First-principles data

Y2Ir4Ga3Ge (space group P-4m2) was studied in r2SCAN, where its ħω_p equals 4.10 eV, its Fermi-surface rms average of v_F equals 4.88 ×10⁵ m/s, its product of electrical resistivity ρ and carrier mean free path λ equals 15.3 ×10⁻¹⁶ Ω m², its minimum plasma frequency equals 3.08 eV, its maximum plasma energy ħω_p equals 4.53 eV and its ρλ product along the best axis equals 12.5 ×10⁻¹⁶ Ω m². FeRuRh2 (space group I4/mmm) was studied in r2SCAN, where its ħω_p equals 3.84 eV, its Fermi-surface rms average of v_F equals 2.80 ×10⁵ m/s, its product of electrical resistivity ρ and carrier mean free path λ equals 10.5 ×10⁻¹⁶ Ω m², its minimum plasma frequency equals 3.55 eV, its maximum plasma energy ħω_p equals 3.98 eV and its ρλ product along the best axis equals 9.97 ×10⁻¹⁶ Ω m². YMg5Ag (space group Cmcm) was studied in r2SCAN, where its ħω_p equals 3.78 eV, its Fermi-surface rms average of v_F equals 5.68 ×10⁵ m/s, its product of electrical resistivity ρ and carrier mean free path λ equals 21.0 ×10⁻¹⁶ Ω m², its minimum plasma frequency equals 3.41 eV, its maximum plasma energy ħω_p equals 4.40 eV and its ρλ product along the best axis equals 16.4 ×10⁻¹⁶ Ω m². TaNb2VSe8 (space group R3m) was studied in r2SCAN+rVV10, where its ħω_p equals 1.42 eV, its Fermi-surface rms average of v_F equals 2.26 ×10⁵ m/s, its product of electrical resistivity ρ and carrier mean free path λ equals 63.4 ×10⁻¹⁶ Ω m², its minimum plasma frequency equals 0.41 eV, its maximum plasma energy ħω_p equals 1.72 eV and its ρλ product along the best axis equals 43.3 ×10⁻¹⁶ Ω m². Within r2SCAN, CoSi (space group C2/m) is found to have a ħω_p of 2.15 eV, a Fermi-surface rms average of v_F of 2.20 ×10⁵ m/s, a product of electrical resistivity ρ and carrier mean free path λ of 33.1 ×10⁻¹⁶ Ω m², a minimum plasma frequency of 1.58 eV, a maximum plasma energy ħω_p of 2.81 eV and a ρλ product along the best axis of 22.5 ×10⁻¹⁶ Ω m². Ni5AuSe8 (space group F-43m) was studied in r2SCAN, where its ħω_p equals 2.79 eV, its Fermi-surface rms average of v_F equals 3.15 ×10⁵ m/s, its product of electrical resistivity ρ and carrier mean free path λ equals 23.0 ×10⁻¹⁶ Ω m² and its current spin polarisation P equals 58 %. Within r2SCAN, Ag10In3 (space group P6_3/m) is found to have a ħω_p of 6.45 eV, a Fermi-surface rms average of v_F of 10.2 ×10⁵ m/s, a product of electrical resistivity ρ and carrier mean free path λ of 12.7 ×10⁻¹⁶ Ω m², a minimum plasma frequency of 5.78 eV, a maximum plasma energy ħω_p of 7.63 eV and a ρλ product along the best axis of 9.30 ×10⁻¹⁶ Ω m². Within r2SCAN, Ti4CN3 (space group P2/c) is found to have a ħω_p of 5.06 eV, a Fermi-surface rms average of v_F of 5.55 ×10⁵ m/s, a product of electrical resistivity ρ and carrier mean free path λ of 11.3 ×10⁻¹⁶ Ω m², a minimum plasma frequency of 3.24 eV, a maximum plasma energy ħω_p of 5.90 eV and a ρλ product along the best axis of 8.54 ×10⁻¹⁶ Ω m². Ba5PN5 (space group C2/m) was studied in r2SCAN, where its ħω_p equals 0.69 eV, its Fermi-surface rms average of v_F equals 1.62 ×10⁵ m/s, its product of electrical resistivity ρ and carrier mean free path λ equals 183 ×10⁻¹⁶ Ω m², its minimum plasma frequency equals 0.33 eV, its maximum plasma energy ħω_p equals 1.06 eV and its ρλ product along the best axis equals 83.2 ×10⁻¹⁶ Ω m². Ni3RhPt4 (space group I4/mmm) was studied in r2SCAN, where its ħω_p equals 5.46 eV, its Fermi-surface rms average of v_F equals 3.66 ×10⁵ m/s, its product of electrical resistivity ρ and carrier mean free path λ equals 7.19 ×10⁻¹⁶ Ω m², its minimum plasma frequency equals 4.93 eV, its maximum plasma energy ħω_p equals 5.70 eV and its ρλ product along the best axis equals 6.76 ×10⁻¹⁶ Ω m². rutile-type RhO2 was studied in r2SCAN, where its ħω_p equals 3.16 eV, its Fermi-surface rms average of v_F equals 3.06 ×10⁵ m/s, its product of electrical resistivity ρ and carrier mean free path λ equals 16.1 ×10⁻¹⁶ Ω m², its minimum plasma frequency equals 2.94 eV, its maximum plasma energy ħω_p equals 3.27 eV and its ρλ product along the best axis equals 15.8 ×10⁻¹⁶ Ω m². Within r2SCAN, LaAg6Ga2 (space group P4/mmm) is found to have a ħω_p of 4.71 eV, a Fermi-surface rms average of v_F of 6.54 ×10⁵ m/s, a product of electrical resistivity ρ and carrier mean free path λ of 15.9 ×10⁻¹⁶ Ω m², a minimum plasma frequency of 4.69 eV, a maximum plasma energy ħω_p of 4.75 eV and a ρλ product along the best axis of 15.8 ×10⁻¹⁶ Ω m². MgAg2Zn (space group I-4m2) was studied in r2SCAN, where its ħω_p equals 7.29 eV, its Fermi-surface rms average of v_F equals 12.6 ×10⁵ m/s, its product of electrical resistivity ρ and carrier mean free path λ equals 12.2 ×10⁻¹⁶ Ω m², its minimum plasma frequency equals 5.79 eV, its maximum plasma energy ħω_p equals 7.94 eV and its ρλ product along the best axis equals 10.8 ×10⁻¹⁶ Ω m². Within r2SCAN, Ni4AlGe3 (space group Cm) is found to have a ħω_p of 4.84 eV, a Fermi-surface rms average of v_F of 5.10 ×10⁵ m/s, a product of electrical resistivity ρ and carrier mean free path λ of 11.4 ×10⁻¹⁶ Ω m², a minimum plasma frequency of 3.71 eV, a maximum plasma energy ħω_p of 6.22 eV and a ρλ product along the best axis of 7.79 ×10⁻¹⁶ Ω m². Within r2SCAN, Ag6CrSiO8 (space group I41/amd) is found to have a ħω_p of 0.42 eV, a Fermi-surface rms average of v_F of 1.60 ×10⁵ m/s, a product of electrical resistivity ρ and carrier mean free path λ of 498 ×10⁻¹⁶ Ω m², a minimum plasma frequency of 0.41 eV, a maximum plasma energy ħω_p of 0.45 eV and a ρλ product along the best axis of 442 ×10⁻¹⁶ Ω m². Sc6Si2PSe3 (space group C2/m) was studied in r2SCAN, where its ħω_p equals 3.17 eV, its Fermi-surface rms average of v_F equals 6.09 ×10⁵ m/s, its product of electrical resistivity ρ and carrier mean free path λ equals 30.5 ×10⁻¹⁶ Ω m², its minimum plasma frequency equals 2.84 eV, its maximum plasma energy ħω_p equals 3.39 eV and its ρλ product along the best axis equals 26.4 ×10⁻¹⁶ Ω m².